DFT results

We ran PET-OMat-S (machine-learned potential) on ScRu2P2 [I4/mmm, tetragonal] and found that its elastic modulus C44 is 66.84 GPa, its Voigt-Reuss-Hill Poisson ratio ν_VRH is 0.288, its aggregate compressional wave velocity V_P is 6.649 km/s, its polycrystalline shear wave velocity is 3.628 km/s and its Debye temperature Θ_D from the average sound velocity is 489.7 K. When a (11-20)-oriented Hf3NbAl2 surface [P-3m1, trigonal] (9.5 Å film) is calculated with DFT-HSE06, the calculated band gap is 0.00 eV. When V substituting for Pt (next to 3 Se and 3 Te) in a sheet of Pt3Se4Te2 (1 in 9) is calculated with HISS, the total spin magnetic moment of the cell is 1 μB and the highest spin magnetic moment among all atomic sites is 1.982 μB. When Pt_Si in yttrium disilicide [P6/mmm, hexagonal] (1 in 16) is calculated with DFT-PBEsol, the ΔE_sub is -3.13 eV.